1. InGa2Al2N5 in Cm, +1.6% uniaxial strain along [001]: PBEsol m_e* 0.19 m0
2. NiAs-type MoN in P63/mmc, -4.5% uniaxial strain along [0001]: LAK DOS within ~0.2 eV of E_F 0.440 states/eV per atom, mean Fermi speed 7.035 10⁵ m/s
3. ordered Cd0.5Hg0.5Te in P-4m2: PW91 volume 37 Å³ per atom
4. TiSiC2 in R3m, +0.75% biaxial strain in the (0001) plane: PBEsol a-axis lattice constant 3.193 angstrom, c-axis lattice parameter 15.93 angstrom, calculated density 3.541 g/cm^3, nearest-neighbor distance averaged over all atoms 1.932 angstrom, distance from silicon to the closest atom in its first coordination shell 1.901 angstrom, largest Si–ligand distance in the first coordination shell 1.931 angstrom